DFT results

compound & symmetry & system & theory & remark & result \\
\hline
Pd3Au2AgSn6 & C2/m & (100) surface, 13.2 Å film & hybrid DFT (HSE06) & - & work function 4.39 eV \\
NaScP2S6 & Fdd2 & I substituting for S (site 2 of 3), 1 in 24 & PET-OMat-S (machine-learned potential) & - & substitution energy 0.71 eV \\
Zr2TiGa2 & P4/mbm & (100) surface, 7.0 Å film & DFT (r2SCAN) & - & surface energy 2.16 J/m2 \\
rhombohedral SnZrO3 & R-3 & neutral tin vacancy, supercell size: 40 atoms & hybrid DFT (HSE06) & - & computed widest gap near the Fermi level 2.920 eV; computed gap between filled and empty levels 0.275 eV \\
monoclinic MoAl4 & Cm & silver-on-molybdenum substitution (11-fold site), site fraction 1/6 & DFT (r2SCAN) & - & substitution energy 1.55 eV \\
tetragonal TaCuGa2 & P4/mmm & mercury-on-gallium substitution, site fraction 1/16 & DFT (r2SCAN) & - & density of states within about 0.4 eV of the Fermi level 0.219 states/eV per atom \\
trigonal Na3Ba3PBi2 & P31m & neutral barium vacancy, supercell size: 27 atoms & hybrid DFT (HSE06) & - & computed widest gap near the Fermi level 1.009 eV; computed gap between filled and empty levels 0.000 eV \\
tetragonal Hf3Ir5B2 & P4/mbm & iron-on-iridium substitution (4-fold site), site fraction 1/20 & DFT (PBEsol) & doubtful & substitution energy -0.04 eV \\